DFT results

With GGA-PBEsol, we obtain for TiSi2-type RuAl2 (under 4 GPa) a longest distance from Ru to its first shell of neighbours of 2.697 Å and a change in volume of -2.104 %.